Relaxed structures from a DFT study of Ge on As's site at the As core of the 90° Shockley partial in GaAs (F-43m)

They can include metastable forms and reference structures, such as a clean host or a free molecule. Learned potentials proposed many of the starting structures, and made any amorphous part.

The defect in the dipole's cell (As287Ga288Ge, charge -2, net moment 1 μB), relaxed in r2SCAN:
576
Lattice="19.6274 -19.6999 0.0151 21.968 19.6999 -0.0305 0 0 16.0337" pbc="T T T"
Ga 22.719 -15.994 0.009
As 22.623 -13.537 0.008
Ga 17.997 -12.71 0.01
As 10.979 -10.251 0.018
As 17.969 -10.249 0.009
As 24.88 -10.231 0.002
Ga 20.289 -9.432 0.009
As 20.326 -6.974 0.011
As 27.208 -6.981 0.004
Ga 29.514 -6.182 0.018
Ga 8.594 -6.114 0.016
Ga 15.703 -6.139 0.003
Ga 22.646 -6.147 0.009
As 8.501 -3.657 0.017
As 15.83 -3.683 -0.001
As 22.771 -3.69 0.012
As 29.567 -3.731 0.009
Ga 3.809 -2.864 0.011
Ga 18.192 -2.869 0.008
Ga 25.097 -2.859 0.007
As 18.533 -0.425 0.009
Ga 1.106 0.416 0.018
Ga 20.859 0.416 0.001
As 35.443 2.821 -0.007
As 21.146 2.867 0.004
As 14.357 3.001 -0.006
Ga 16.641 3.749 0.005
Ga 23.484 3.698 0.004
Ga 37.747 3.706 -0.017
As 30.599 6.11 0.02
As 16.711 6.183 0.007
As 23.587 6.157 0.002
Ga 19.005 6.989 0.001
Ga 25.919 6.969 0.005
Ga 32.936 6.956 -0.008
As 12.132 9.415 -0.01
As 19.024 9.436 0
As 25.948 9.434 -0.002
Ga 14.435 10.192 0.018
Ga 21.321 10.263 -0.007
Ga 28.273 10.26 0.007
As 14.413 12.621 0.048
As 21.281 12.718 -0.014
As 28.246 12.726 -0.009
Ga 16.688 13.463 -0.019
Ga 23.582 13.544 -0.015
As 23.473 15.999 -0.026
As 3.449 -0.413 0.076
Ga 7.907 0.4 0.058
Ga 30.591 3.621 0.059
Ga 31.891 -3.018 0.166
Ga 13.881 0.62 0.275
As 32.468 -0.626 0.633
Ga 11.639 0.612 1.306
As 34.733 -0.624 1.732
Ga 12.176 -6.049 1.943
As 12.238 -3.566 1.853
As 10.967 2.934 1.898
Ga 8.703 7.019 1.948
As 16.979 -16.818 2.007
Ga 19.281 -15.985 2.014
As 19.17 -13.531 2.012
As 26.046 -13.501 1.99
Ga 14.467 -12.745 2.012
Ga 21.475 -12.711 2.01
As 14.466 -10.261 2.008
As 21.443 -10.256 2.009
As 28.306 -10.251 1.992
Ga 30.614 -9.491 2.005
Ga 9.815 -9.39 2.027
Ga 16.8 -9.432 2.015
Ga 23.746 -9.423 2.01
As 30.603 -7.066 2.016
As 16.841 -6.964 2.021
As 23.778 -6.972 2.011
As 9.827 -6.896 2.015
Ga 19.179 -6.151 2.017
Ga 26.086 -6.154 2.008
As 5.024 -3.667 2.024
As 19.309 -3.692 2.024
As 26.192 -3.701 2.011
Ga 35.119 -3.041 1.987
Ga 21.651 -2.858 2.013
Ga 28.51 -2.905 2.028
Ga 14.682 -2.809 1.982
As 28.819 -0.451 1.982
As 21.977 -0.411 2.003
Ga 17.496 0.408 2.036
Ga 24.345 0.415 1.965
Ga 39.281 0.428 1.97
As 4.236 2.875 1.998
As 17.718 2.865 2.008
As 24.645 2.867 1.999
Ga 34.144 3.568 1.994
Ga 20.024 3.694 2.01
Ga 27.028 3.652 2.007
Ga 6.49 3.758 1.961
Ga 13.21 3.822 1.972
As 27.092 6.13 2.003
As 34.101 6.074 1.988
As 13.27 6.239 2.004
As 20.13 6.151 2.005
Ga 29.439 6.94 2.035
Ga 15.576 6.982 2.013
Ga 22.44 6.982 2.005
As 15.583 9.414 2.025
As 22.473 9.442 2
As 29.462 9.432 2.01
Ga 17.871 10.239 2.005
Ga 24.788 10.269 2
As 17.832 12.685 2
As 24.761 12.732 1.993
Ga 20.115 13.522 1.992
Ga 27.078 13.571 1.998
As 20.007 15.975 1.977
Ga 22.284 16.815 1.977
As 21.967 19.273 1.984
Ga 32.902 -6.321 2.087
Ga 7.343 -2.789 2.063
As 15.205 -0.399 2.062
Ga 4.648 0.426 2.065
As 31.712 2.779 2.103
As 32.882 -3.906 2.176
As 7.031 -0.335 2.203
Ga 31.121 0.378 2.378
As 11.75 -0.36 3.634
Ga 11.189 -2.749 3.913
As 38.086 -0.43 3.91
Ga 35.694 0.402 3.865
Ga 9.856 3.807 3.926
As 9.846 6.238 3.944
As 20.439 -16.822 4.016
Ga 22.729 -15.991 4.021
As 15.672 -13.546 4.012
As 22.62 -13.54 4.015
Ga 17.994 -12.72 4.014
Ga 24.911 -12.712 4.009
As 10.98 -10.264 4.023
As 17.971 -10.26 4.013
As 24.871 -10.266 4.011
Ga 27.166 -9.457 4.002
Ga 13.301 -9.389 4.003
Ga 20.291 -9.438 4.013
As 20.331 -6.982 4.014
As 27.168 -7.025 4.014
As 13.321 -6.899 3.983
Ga 29.472 -6.276 4.019
Ga 15.678 -6.11 4.022
Ga 22.648 -6.147 4.013
Ga 8.671 -6 4.025
As 29.492 -3.863 4.031
As 36.238 -3.771 4.021
As 22.772 -3.695 4.012
As 15.774 -3.643 4.033
As 8.698 -3.491 4.03
Ga 3.783 -2.876 4.016
Ga 18.159 -2.851 4.022
Ga 25.095 -2.866 4.017
As 3.446 -0.42 4.018
As 25.385 -0.419 4
Ga 1.128 0.422 3.996
Ga 14.049 0.396 4.049
Ga 20.862 0.415 4.029
Ga 27.727 0.36 4.019
As 28.156 2.816 4.038
As 35.407 2.849 3.985
As 14.284 2.869 3.959
As 21.157 2.868 4.009
As 7.572 3.001 3.99
Ga 16.582 3.679 4.005
Ga 23.496 3.695 4.005
Ga 37.741 3.692 3.973
As 16.684 6.133 4.013
As 23.599 6.16 4.004
Ga 32.936 6.938 4.002
Ga 12.137 7.023 4.005
Ga 18.984 6.957 4.008
Ga 25.932 6.981 4.003
As 12.129 9.448 4.01
As 19.013 9.41 4.005
As 25.97 9.455 3.999
Ga 14.44 10.198 4.036
Ga 21.31 10.247 4.004
Ga 28.3 10.302 4.005
As 21.272 12.704 3.996
As 28.305 12.788 3.996
Ga 16.686 13.481 4.011
Ga 23.572 13.531 3.994
As 23.456 15.986 3.984
Ga 18.85 16.817 3.973
As 18.512 -0.408 4.081
Ga 30.572 3.589 4.116
As 30.597 6.087 4.062
As 14.421 12.622 4.069
Ga 31.747 -3.031 4.167
Ga 8.07 0.612 4.29
As 31.335 -0.666 4.575
Ga 10.308 0.603 5.329
As 28.92 -0.526 5.937
As 34.834 -0.478 5.935
Ga 39.248 0.416 5.928
As 10.94 2.926 5.907
As 16.954 -16.826 6.013
Ga 19.265 -15.998 6.018
As 19.159 -13.54 6.021
As 26.045 -13.499 6.027
Ga 14.498 -12.71 6.016
Ga 21.468 -12.72 6.021
As 21.434 -10.264 6.02
As 28.311 -10.252 6.005
As 14.48 -10.239 6.004
Ga 30.612 -9.467 6.03
Ga 9.815 -9.394 6.026
Ga 16.811 -9.426 6.015
Ga 23.736 -9.432 6.013
As 16.851 -6.966 6.011
As 23.764 -6.983 6.02
As 30.604 -7.041 6.038
As 9.826 -6.901 6.026
Ga 19.186 -6.154 6.016
Ga 26.07 -6.172 6.019
Ga 12.172 -6.052 6.007
As 4.999 -3.698 6.012
As 19.314 -3.7 6.013
As 26.157 -3.73 6.028
As 12.225 -3.565 6.005
Ga 21.653 -2.866 6.015
Ga 28.448 -2.905 6.007
Ga 35.081 -2.943 6.012
Ga 7.305 -2.809 6.013
As 21.973 -0.42 6.021
Ga 24.297 0.424 6.009
As 4.233 2.88 6.013
As 17.696 2.86 6.015
As 24.626 2.874 6.017
Ga 13.232 3.715 5.972
Ga 20.017 3.681 6.01
Ga 26.992 3.688 6.019
Ga 34.213 3.669 6.029
Ga 6.497 3.761 6.019
As 20.126 6.142 6.012
As 34.148 6.14 6.006
As 13.257 6.163 5.992
As 27.078 6.156 6.015
Ga 8.71 7.011 5.965
Ga 15.557 6.956 6.017
Ga 22.44 6.97 6.008
Ga 29.422 6.969 6.038
As 15.577 9.395 6.035
As 22.471 9.43 6.006
As 29.455 9.45 6.015
Ga 17.87 10.219 6.01
Ga 24.786 10.254 6.004
As 17.839 12.664 6.004
As 24.752 12.714 5.996
Ga 20.115 13.528 5.998
Ga 27.066 13.547 5.994
As 20.007 15.986 5.984
Ga 22.287 16.825 5.986
As 21.978 19.286 5.965
Ga 32.902 -6.276 6.085
As 32.868 -3.85 6.15
Ga 14.637 -2.781 6.059
As 6.751 -0.399 6.094
Ga 4.472 0.416 6.054
Ga 17.317 0.416 6.076
As 31.895 2.79 6.129
As 14.923 -0.332 6.201
Ga 32.569 0.391 6.367
As 10.198 -0.385 7.637
Ga 10.813 -2.773 7.913
Ga 27.766 0.38 7.918
Ga 35.942 0.386 7.901
Ga 9.872 3.775 7.927
As 20.429 -16.825 8.025
Ga 22.719 -15.994 8.026
As 15.676 -13.533 8.024
As 22.623 -13.537 8.024
Ga 17.995 -12.712 8.027
Ga 24.905 -12.674 8.018
As 10.976 -10.256 8.033
As 17.966 -10.251 8.025
As 24.879 -10.232 8.019
Ga 13.308 -9.418 8.012
Ga 20.286 -9.435 8.024
Ga 27.184 -9.426 8.008
As 20.32 -6.978 8.027
As 27.203 -6.983 8.021
As 13.351 -6.944 7.99
Ga 22.637 -6.152 8.025
Ga 29.508 -6.183 8.038
Ga 8.594 -6.115 8.032
Ga 15.7 -6.141 8.018
As 36.231 -3.797 7.999
As 8.502 -3.657 8.032
As 15.827 -3.685 8.014
As 22.752 -3.698 8.028
As 29.552 -3.736 8.032
Ga 3.81 -2.864 8.028
Ga 18.188 -2.872 8.022
Ga 25.07 -2.862 8.021
As 18.524 -0.428 8.021
As 25.393 -0.419 8.005
As 38.239 -0.438 7.973
Ga 1.109 0.416 8.036
Ga 20.846 0.416 8.009
As 28.158 2.833 8.008
As 35.438 2.823 8.016
As 7.629 2.882 7.999
As 21.144 2.865 8.019
As 14.359 3 8.01
Ga 16.643 3.746 8.02
Ga 23.481 3.697 8.02
Ga 37.744 3.707 8
As 30.593 6.094 8.031
As 9.841 6.208 7.963
As 16.713 6.181 8.023
As 23.586 6.156 8.018
Ga 32.928 6.949 8.009
Ga 12.139 6.985 7.993
Ga 19.007 6.987 8.017
Ga 25.918 6.971 8.022
As 12.133 9.414 8.003
As 19.025 9.433 8.018
As 25.948 9.435 8.015
Ga 14.432 10.204 8.037
Ga 21.322 10.261 8.009
Ga 28.274 10.259 8.022
As 21.282 12.717 8.003
As 28.246 12.725 8.007
Ga 16.686 13.464 8.002
Ga 23.583 13.542 8.001
As 23.475 15.998 7.991
Ga 18.848 16.796 7.994
As 3.45 -0.413 8.093
Ga 7.908 0.4 8.074
Ga 30.566 3.597 8.082
As 14.406 12.637 8.073
Ga 31.861 -3.003 8.212
Ga 13.884 0.618 8.29
As 32.38 -0.606 8.684
Ga 11.641 0.611 9.321
As 34.688 -0.617 9.741
As 12.238 -3.567 9.869
As 10.968 2.933 9.914
As 16.979 -16.817 10.023
Ga 19.281 -15.986 10.03
As 19.168 -13.532 10.028
As 26.045 -13.504 10.006
Ga 14.463 -12.745 10.029
Ga 21.473 -12.713 10.027
As 14.463 -10.262 10.024
As 21.439 -10.259 10.025
As 28.305 -10.255 10.007
Ga 30.615 -9.5 10.018
Ga 9.814 -9.39 10.042
Ga 16.797 -9.434 10.032
Ga 23.741 -9.428 10.026
As 30.603 -7.079 10.025
As 16.836 -6.966 10.038
As 23.769 -6.979 10.026
As 9.827 -6.896 10.031
Ga 19.173 -6.154 10.033
Ga 26.076 -6.163 10.024
Ga 12.176 -6.049 9.959
As 5.025 -3.668 10.04
As 19.297 -3.696 10.041
As 26.167 -3.712 10.022
Ga 35.085 -3.033 10.008
Ga 21.634 -2.862 10.031
Ga 28.477 -2.911 10.041
Ga 14.682 -2.81 9.999
As 28.759 -0.459 9.964
As 21.919 -0.413 10.032
Ga 24.261 0.423 9.998
Ga 39.286 0.429 9.989
As 4.236 2.873 10.015
As 17.718 2.863 10.025
As 24.631 2.869 10.022
Ga 34.128 3.57 10.012
Ga 20.023 3.692 10.027
Ga 27.014 3.665 10.029
Ga 6.49 3.756 9.977
Ga 13.212 3.821 9.988
As 20.131 6.148 10.022
As 27.085 6.139 10.025
As 34.098 6.076 10.005
As 13.27 6.239 10.019
Ga 29.437 6.936 10.048
Ga 8.703 7.016 9.963
Ga 15.577 6.981 10.027
Ga 22.441 6.981 10.022
As 15.583 9.414 10.038
As 22.474 9.441 10.017
As 29.462 9.429 10.025
Ga 17.872 10.238 10.022
Ga 24.789 10.27 10.017
As 17.833 12.684 10.017
As 24.762 12.732 10.009
Ga 20.116 13.521 10.009
Ga 27.079 13.57 10.014
As 20.009 15.973 9.995
Ga 22.286 16.815 9.994
As 21.97 19.272 10.001
Ga 32.89 -6.296 10.115
Ga 7.345 -2.789 10.079
As 15.205 -0.4 10.08
Ga 4.65 0.425 10.081
Ga 17.497 0.406 10.054
As 31.7 2.774 10.116
As 32.842 -3.88 10.233
As 7.033 -0.336 10.22
Ga 31.033 0.384 10.493
As 11.751 -0.36 11.651
Ga 11.19 -2.748 11.93
As 38.082 -0.43 11.92
Ga 35.688 0.403 11.873
Ga 9.857 3.805 11.943
As 20.437 -16.824 12.032
Ga 22.728 -15.994 12.037
As 15.672 -13.545 12.028
As 22.617 -13.544 12.032
Ga 17.993 -12.72 12.03
Ga 24.907 -12.72 12.026
As 10.979 -10.261 12.04
As 17.969 -10.26 12.03
As 24.863 -10.276 12.027
Ga 27.158 -9.474 12.017
Ga 13.301 -9.387 12.02
Ga 20.289 -9.44 12.03
As 20.327 -6.984 12.031
As 27.154 -7.047 12.026
As 13.32 -6.897 12
Ga 29.461 -6.32 12.028
Ga 22.641 -6.152 12.029
Ga 15.677 -6.11 12.04
Ga 8.672 -6 12.042
As 29.464 -3.92 12.02
As 36.232 -3.766 12.03
As 22.759 -3.699 12.029
As 8.698 -3.491 12.047
Ga 3.785 -2.877 12.033
Ga 18.156 -2.852 12.044
Ga 25.077 -2.872 12.025
As 3.448 -0.421 12.034
As 25.335 -0.421 12.007
Ga 1.131 0.421 12.011
Ga 27.657 0.369 11.958
As 28.156 2.813 12.048
As 14.284 2.869 11.977
As 21.152 2.868 12.032
As 35.405 2.853 11.997
As 7.572 3.001 12.007
Ga 16.582 3.677 12.022
Ga 23.489 3.7 12.026
Ga 37.739 3.693 11.987
As 16.684 6.131 12.028
As 9.846 6.236 11.96
As 23.597 6.164 12.025
Ga 32.935 6.942 12.019
Ga 12.137 7.021 12.021
Ga 18.984 6.956 12.025
Ga 25.93 6.988 12.024
As 12.129 9.446 12.027
As 19.013 9.409 12.021
As 25.97 9.459 12.019
Ga 14.44 10.195 12.048
Ga 21.311 10.247 12.021
Ga 28.302 10.301 12.021
As 21.274 12.703 12.013
As 28.306 12.787 12.012
Ga 16.684 13.486 12.025
Ga 23.573 13.531 12.01
As 23.459 15.985 12
Ga 18.845 16.817 11.986
As 15.772 -3.644 12.052
As 18.5 -0.409 12.109
Ga 14.05 0.396 12.067
Ga 20.844 0.418 12.067
Ga 30.586 3.595 12.135
As 30.595 6.092 12.079
As 14.422 12.619 12.08
Ga 31.666 -2.986 12.223
Ga 8.07 0.612 12.307
Ge 31.18 -0.638 12.741
Ga 10.307 0.602 13.346
As 28.885 -0.609 13.812
As 34.807 -0.474 13.933
Ga 39.248 0.416 13.938
As 10.939 2.925 13.924
As 16.954 -16.826 14.027
Ga 19.264 -15.999 14.034
As 19.158 -13.541 14.037
As 26.044 -13.501 14.044
Ga 14.505 -12.7 14.032
Ga 21.466 -12.722 14.038
As 21.431 -10.267 14.037
As 28.309 -10.256 14.021
As 14.485 -10.231 14.021
Ga 30.611 -9.473 14.048
Ga 9.816 -9.392 14.043
Ga 16.815 -9.422 14.033
Ga 23.733 -9.439 14.03
As 16.854 -6.963 14.029
As 23.757 -6.992 14.035
As 9.826 -6.9 14.044
Ga 19.189 -6.151 14.035
Ga 26.063 -6.193 14.033
Ga 12.172 -6.051 14.024
As 26.134 -3.752 14.036
As 5 -3.699 14.029
As 19.317 -3.697 14.033
As 12.225 -3.564 14.024
Ga 28.432 -2.994 13.998
Ga 21.657 -2.864 14.037
Ga 35.069 -2.938 14.017
Ga 7.305 -2.81 14.03
As 21.983 -0.418 14.048
Ga 24.311 0.427 14.037
As 4.232 2.879 14.03
As 17.694 2.861 14.035
As 24.627 2.877 14.034
Ga 13.231 3.715 13.99
Ga 20.015 3.683 14.031
Ga 26.994 3.685 14.024
Ga 34.226 3.687 14.044
Ga 6.496 3.759 14.037
As 20.124 6.144 14.031
As 13.256 6.164 14.01
As 27.08 6.154 14.032
As 34.157 6.155 14.02
Ga 8.709 7.008 13.982
Ga 15.557 6.953 14.032
Ga 22.438 6.973 14.027
As 15.578 9.391 14.046
As 22.47 9.432 14.024
As 29.456 9.452 14.033
Ga 17.869 10.219 14.024
Ga 24.785 10.256 14.023
As 17.839 12.664 14.016
As 24.751 12.716 14.014
Ga 20.115 13.528 14.012
Ga 27.066 13.547 14.011
As 20.008 15.985 13.994
Ga 22.287 16.825 14
As 21.978 19.286 13.979
As 30.605 -7.049 14.053
Ga 32.905 -6.29 14.098
As 32.865 -3.871 14.14
Ga 14.636 -2.781 14.079
As 6.75 -0.399 14.112
Ga 4.471 0.416 14.072
Ga 17.312 0.417 14.103
Ga 29.423 6.972 14.054
As 14.919 -0.331 14.222
As 31.917 2.823 14.154
Ga 32.539 0.405 14.401
As 10.197 -0.385 15.655
Ga 10.812 -2.773 15.931
Ga 27.913 0.381 15.92
Ga 35.941 0.381 15.895
Ga 9.871 3.775 15.944
As 20.428 -16.824 16.041
As 15.678 -13.532 16.04
Ga 24.905 -12.673 16.035
Ga 13.312 -9.415 16.03
Ga 27.185 -9.425 16.025
As 13.353 -6.941 16.007
As 36.235 -3.798 15.999
As 25.503 -0.419 15.986
As 38.241 -0.439 15.982
As 28.19 2.839 16.006
As 7.628 2.881 16.017
As 9.84 6.208 15.981
Ga 12.137 6.986 16.012
Ga 18.852 16.796 16.003
